Simulation summary

DFT-r2SCAN predicts that tetragonal HfTiLi₂ (P4mm, tetragonal) (keeping the HfTiAg₂ lattice) has a resistivity times mean free path, ρλ (in the basal plane) of 11.55 10⁻¹⁶ Ω m² and a resistivity times mean free path, ρλ (along c) of 19.36 10⁻¹⁶ Ω m².
DFT-PBEsol predicts that tetragonal Ti₂ZnSi (P4/mmm, tetragonal) has a resistivity times mean free path, ρλ (in the basal plane) of 7.970 10⁻¹⁶ Ω m², a Poisson's ratio (Hill average) of 0.350, a longitudinal speed of sound in a polycrystal of 5.882 km/s, a transverse speed of sound in a polycrystal of 2.826 km/s and an elastic Debye temperature of 388.9 K.
r2SCAN-L gives MgB (R-3m) a resistivity times mean free path, ρλ (in the basal plane) of 11.41 10⁻¹⁶ Ω m² and a resistivity times mean free path, ρλ (along c) of 19.04 10⁻¹⁶ Ω m².
DFT-r2SCAN predicts that tetragonal RuPt (P4/nmm, tetragonal) has a resistivity times mean free path, ρλ (in the basal plane) of 4.574 10⁻¹⁶ Ω m² and a resistivity times mean free path, ρλ (along c) of 9.696 10⁻¹⁶ Ω m².
DFT-PBEsol predicts that tetragonal NiZnAl (P4₂/mmc, tetragonal) (keeping the NiZnGa lattice) has a resistivity times mean free path, ρλ (in the basal plane) of 8.782 10⁻¹⁶ Ω m² and a resistivity times mean free path, ρλ (along c) of 13.58 10⁻¹⁶ Ω m².
optB88-vdW gives tetragonal HfZn (P4/mmm, tetragonal) (keeping the TiZn lattice) a resistivity times mean free path, ρλ (in the basal plane) of 6.011 10⁻¹⁶ Ω m² and a resistivity times mean free path, ρλ (along c) of 13.85 10⁻¹⁶ Ω m².
DFT-r2SCAN predicts that hexagonal AlZr₃ (P6̄m2, hexagonal) has a resistivity times mean free path, ρλ (in the basal plane) of 11.54 10⁻¹⁶ Ω m² and a resistivity times mean free path, ρλ (along c) of 15.06 10⁻¹⁶ Ω m².
DFT-PBEsol gives trigonal NiAuSn₂ (P3̄m1, trigonal) a resistivity times mean free path, ρλ (in the basal plane) of 9.086 10⁻¹⁶ Ω m² and a resistivity times mean free path, ρλ (along c) of 14.01 10⁻¹⁶ Ω m².
DFT-PBEsol predicts that tetragonal Ti₃AuAl₂ (P4/mmm, tetragonal) has a resistivity times mean free path, ρλ (in the basal plane) of 7.889 10⁻¹⁶ Ω m², a resistivity times mean free path, ρλ (along c) of 17.20 10⁻¹⁶ Ω m², a Poisson's ratio (Hill average) of 0.289, a longitudinal speed of sound in a polycrystal of 5.632 km/s, a transverse speed of sound in a polycrystal of 3.065 km/s and an elastic Debye temperature of 404.9 K.
DFT-r2SCAN predicts that infinite-layer SrCuO₂ has a resistivity times mean free path, ρλ (in the basal plane) of 13.69 10⁻¹⁶ Ω m² and a resistivity times mean free path, ρλ (along c) of 2181 10⁻¹⁶ Ω m².
DFT-PBEsol predicts that tetragonal CaAgYZn (P4mm, tetragonal) has a resistivity times mean free path, ρλ (in the basal plane) of 14.97 10⁻¹⁶ Ω m², a resistivity times mean free path, ρλ (along c) of 22.59 10⁻¹⁶ Ω m², a Poisson's ratio (Hill average) of 0.267, a longitudinal speed of sound in a polycrystal of 4.058 km/s, a transverse speed of sound in a polycrystal of 2.290 km/s and an elastic Debye temperature of 266.2 K.
DFT-r2SCAN gives bcc niobium (biaxial ε∥ = +1%, (001) plane) a resistivity times mean free path, ρλ (in the basal plane) of 4.041 10⁻¹⁶ Ω m², a resistivity times mean free path, ρλ (along c) of 3.919 10⁻¹⁶ Ω m², an energy relative to the unstrained cell of 2.753 meV/atom and a mean in-plane stress, positive in tension of 2.126 GPa.
DFT-r2SCAN gives trigonal Hf₂O (P3̄m1, trigonal) (keeping the Ti₂O lattice) a resistivity times mean free path, ρλ (in the basal plane) of 20.66 10⁻¹⁶ Ω m² and a resistivity times mean free path, ρλ (along c) of 11.32 10⁻¹⁶ Ω m².
DFT-r2SCAN predicts that rhombohedral ScTaO₂ (R3m, rhombohedral) (keeping the ScTaN₂ lattice) has a resistivity times mean free path, ρλ (in the basal plane) of 14.35 10⁻¹⁶ Ω m² and a resistivity times mean free path, ρλ (along c) of 15.54 10⁻¹⁶ Ω m².
DFT-r2SCAN predicts that rhombohedral Ti₂AlN (R3m, rhombohedral) has a resistivity times mean free path, ρλ (in the basal plane) of 12.66 10⁻¹⁶ Ω m², a resistivity times mean free path, ρλ (along c) of 18.71 10⁻¹⁶ Ω m² and an energy relative to the P63/mmc structure of 26.27 meV/atom.
DFT-PBEsol gives tetragonal BaMgAl₃ (I4̄m2, tetragonal) a resistivity times mean free path, ρλ (in the basal plane) of 19.06 10⁻¹⁶ Ω m², a resistivity times mean free path, ρλ (along c) of 30.04 10⁻¹⁶ Ω m², a Poisson's ratio (Hill average) of 0.204, a longitudinal speed of sound in a polycrystal of 5.401 km/s, a transverse speed of sound in a polycrystal of 3.292 km/s and an elastic Debye temperature of 373.0 K.
DFT-PBEsol predicts that tetragonal Hf₄GeSi (I422, tetragonal) has a resistivity times mean free path, ρλ (in the basal plane) of 27.87 10⁻¹⁶ Ω m², a resistivity times mean free path, ρλ (along c) of 10.76 10⁻¹⁶ Ω m², a Poisson's ratio (Hill average) of 0.221, a longitudinal speed of sound in a polycrystal of 4.779 km/s, a transverse speed of sound in a polycrystal of 2.861 km/s and an elastic Debye temperature of 356.5 K.
DFT-PBEsol predicts that trigonal Cu₃Te₂ (P3̄m1, trigonal) has a resistivity times mean free path, ρλ (in the basal plane) of 14.08 10⁻¹⁶ Ω m², a resistivity times mean free path, ρλ (along c) of 24.95 10⁻¹⁶ Ω m², a Poisson's ratio (Hill average) of 0.365, a longitudinal speed of sound in a polycrystal of 3.827 km/s, a transverse speed of sound in a polycrystal of 1.763 km/s and an elastic Debye temperature of 222.4 K.
DFT-PBEsol gives rhombohedral Hf₂RhAl₃ (R3̄m, rhombohedral) a resistivity times mean free path, ρλ (in the basal plane) of 16.56 10⁻¹⁶ Ω m², a resistivity times mean free path, ρλ (along c) of 9.714 10⁻¹⁶ Ω m², a Poisson's ratio (Hill average) of 0.249, a longitudinal speed of sound in a polycrystal of 5.458 km/s, a transverse speed of sound in a polycrystal of 3.157 km/s and an elastic Debye temperature of 410.3 K.
DFT-PBEsol predicts that trigonal GaWCN (P3m1, trigonal) (keeping the AlWCN lattice) has a resistivity times mean free path, ρλ (in the basal plane) of 20.15 10⁻¹⁶ Ω m² and a resistivity times mean free path, ρλ (along c) of 22.60 10⁻¹⁶ Ω m².
DFT-r2SCAN predicts that rhombohedral LaHfP₂ (R3̄m, rhombohedral) (keeping the SrHfP₂ lattice) has a resistivity times mean free path, ρλ (in the basal plane) of 15.43 10⁻¹⁶ Ω m² and a resistivity times mean free path, ρλ (along c) of 17.63 10⁻¹⁶ Ω m².
DFT-r2SCAN gives tetragonal Ti₂CuZn (I4/mmm, tetragonal) a resistivity times mean free path, ρλ (in the basal plane) of 5.336 10⁻¹⁶ Ω m² and a resistivity times mean free path, ρλ (along c) of 11.03 10⁻¹⁶ Ω m².
DFT-PBEsol predicts that tetragonal Ru₃InSi₂ (P4/mmm, tetragonal) has a resistivity times mean free path, ρλ (in the basal plane) of 9.597 10⁻¹⁶ Ω m², a resistivity times mean free path, ρλ (along c) of 15.52 10⁻¹⁶ Ω m², a Poisson's ratio (Hill average) of 0.319, a longitudinal speed of sound in a polycrystal of 6.027 km/s, a transverse speed of sound in a polycrystal of 3.106 km/s and an elastic Debye temperature of 433.6 K.
DFT-PBEsol predicts that tetragonal Sr₃CaGa₂ (P4/mmm, tetragonal) has a resistivity times mean free path, ρλ (in the basal plane) of 18.54 10⁻¹⁶ Ω m², a resistivity times mean free path, ρλ (along c) of 29.89 10⁻¹⁶ Ω m², a Poisson's ratio (Hill average) of 0.215, a longitudinal speed of sound in a polycrystal of 3.515 km/s, a transverse speed of sound in a polycrystal of 2.117 km/s and an elastic Debye temperature of 215.7 K.
DFT-PBEsol gives tetragonal Mg₃CdCu₂ (P4/mmm, tetragonal) a resistivity times mean free path, ρλ (in the basal plane) of 9.171 10⁻¹⁶ Ω m², a resistivity times mean free path, ρλ (along c) of 8.994 10⁻¹⁶ Ω m² and a Poisson's ratio (Hill average) of 0.307.
DFT-PBEsol predicts that tetragonal LaAu₂In₂ (I4/mmm, tetragonal) has a resistivity times mean free path, ρλ (in the basal plane) of 11.37 10⁻¹⁶ Ω m², a resistivity times mean free path, ρλ (along c) of 21.07 10⁻¹⁶ Ω m², a Poisson's ratio (Hill average) of 0.383, a longitudinal speed of sound in a polycrystal of 3.354 km/s, a transverse speed of sound in a polycrystal of 1.459 km/s and an elastic Debye temperature of 171.6 K.
DFT-PBEsol gives YPd2AgGa2 (P-3m1) a resistivity times mean free path, ρλ (in the basal plane) of 9.460 10⁻¹⁶ Ω m², a resistivity times mean free path, ρλ (along c) of 13.29 10⁻¹⁶ Ω m², a Poisson's ratio (Hill average) of 0.344, a longitudinal speed of sound in a polycrystal of 4.357 km/s, a transverse speed of sound in a polycrystal of 2.126 km/s and an elastic Debye temperature of 274.3 K.
DFT-PBEsol predicts that trigonal HfV₂C₂N (P3m1, trigonal) has a resistivity times mean free path, ρλ (in the basal plane) of 11.62 10⁻¹⁶ Ω m², a resistivity times mean free path, ρλ (along c) of 40.05 10⁻¹⁶ Ω m², a Poisson's ratio (Hill average) of 0.229, a longitudinal speed of sound in a polycrystal of 7.745 km/s, a transverse speed of sound in a polycrystal of 4.591 km/s and an elastic Debye temperature of 708.2 K.
DFT-PBEsol predicts that rhombohedral Hf₂CSe (R3m, rhombohedral) has a resistivity times mean free path, ρλ (in the basal plane) of 44.08 10⁻¹⁶ Ω m², a resistivity times mean free path, ρλ (along c) of 59.08 10⁻¹⁶ Ω m², a Poisson's ratio (Hill average) of 0.208, a longitudinal speed of sound in a polycrystal of 5.337 km/s, a transverse speed of sound in a polycrystal of 3.242 km/s and an elastic Debye temperature of 428.5 K.
DFT-PBEsol predicts that tetragonal Rh₂Cu (I4/mmm, tetragonal) has a resistivity times mean free path, ρλ (in the basal plane) of 5.030 10⁻¹⁶ Ω m² and a resistivity times mean free path, ρλ (along c) of 5.357 10⁻¹⁶ Ω m².
GAM gives EuGe2-type barium disilicide (remark: doubtful) a resistivity times mean free path, ρλ (in the basal plane) of 11.07 10⁻¹⁶ Ω m² and a resistivity times mean free path, ρλ (along c) of 28.67 10⁻¹⁶ Ω m².
DFT-r2SCAN predicts that BaIrNiZn (R3m) has a resistivity times mean free path, ρλ (in the basal plane) of 13.91 10⁻¹⁶ Ω m² and a resistivity times mean free path, ρλ (along c) of 54.06 10⁻¹⁶ Ω m².